monoclinic Ti2WNiSi4 (space group Pm, monoclinic), -3% biaxial strain parallel to (100) by DFT-PBEsol -> longest distance from Ni to its first shell of neighbours 2.987 Å, strain normal to the (100) plane 4.066 %
monoclinic PdNiGe2 (space group P21/c, monoclinic), -1.5% biaxial strain parallel to (001) by DFT-PBE -> longest distance from Ni to its first shell of neighbours 2.963 Å, strain normal to the (001) plane 1.833 %
monoclinic RuCo5Ni (space group Cm, monoclinic), -2.4% uniaxial deformation along [010] by DFT-PBE -> longest distance from Ni to its first shell of neighbours 2.538 Å, mean transverse strain 0.785 %
monoclinic ordered NiP0.5As0.5 (space group C2/m, monoclinic), at a pressure of 2 GPa by DFT-PBEsol -> longest distance from Ni to its first shell of neighbours 2.588 Å, change in volume -1.157 %
FeB-type YNi (space group Pnma, orthorhombic), +0.75% biaxial strain parallel to (100) by DFT-PBEsol -> longest distance from Ni to its first shell of neighbours 2.498 Å, strain normal to the (100) plane -0.932 %
orthorhombic FeMnPtNi (space group Pmmm, orthorhombic), +2% biaxial strain parallel to (001) by DFT-PBEsol -> longest distance from Ni to its first shell of neighbours 2.633 Å, strain normal to the (001) plane -2.039 %
MnFeNi2 (space group Pmmm), -1.2% uniaxial strain along [001] by DFT-PBE -> longest distance from Ni to its first shell of neighbours 2.648 Å, mean transverse strain 0.340 %
PdNiSi2 (space group Pmn21), -4.5% uniaxial strain along [010] by DFT-PBE -> longest distance from Ni to its first shell of neighbours 2.851 Å, mean transverse strain 1.591 %
orthorhombic NiSi (nickel monosilicide) (space group Pmmn, orthorhombic), at a pressure of 4 GPa by DFT-PBE -> longest distance from Ni to its first shell of neighbours 2.658 Å, change in volume -2.285 %
monoclinic PtNi3GeSi3 (space group Pm, monoclinic), +2% uniaxial deformation along [100] by DFT-r2SCAN -> longest distance from Ni to its first shell of neighbours 2.854 Å, mean transverse strain -0.625 %
PdNi3Ge4 (space group Pm), at 10 GPa by DFT-PBEsol -> longest distance from Ni to its first shell of neighbours 2.806 Å, change in volume -5.540 %
orthorhombic NiAuSn8 (space group C222, orthorhombic), -2% biaxial strain parallel to (001) by DFT (LDA) -> longest distance from Ni to its first shell of neighbours 2.669 Å, strain normal to the (001) plane 1.175 %
orthorhombic Fe4Ni (space group Fmmm, orthorhombic), -1% biaxial strain parallel to (001) by DFT-PBEsol -> longest distance from Ni to its first shell of neighbours 2.411 Å, strain normal to the (001) plane 0.779 %
orthorhombic FeNiCdZn (space group Pmm2, orthorhombic), +2.4% biaxial strain parallel to (001) by DFT-PBE -> longest distance from Ni to its first shell of neighbours 2.882 Å, strain normal to the (001) plane -2.618 %
orthorhombic Ni2GaSb (space group Pmn21, orthorhombic), +1.2% uniaxial deformation along [001] by DFT-PBEsol -> longest distance from Ni to its first shell of neighbours 2.992 Å, mean transverse strain -0.370 %
CrFeNi2 (space group Pmmm), -1.6% biaxial strain in the (001) plane by DFT-PBE -> longest distance from Ni to its first shell of neighbours 2.514 Å, strain normal to the (001) plane 0.912 %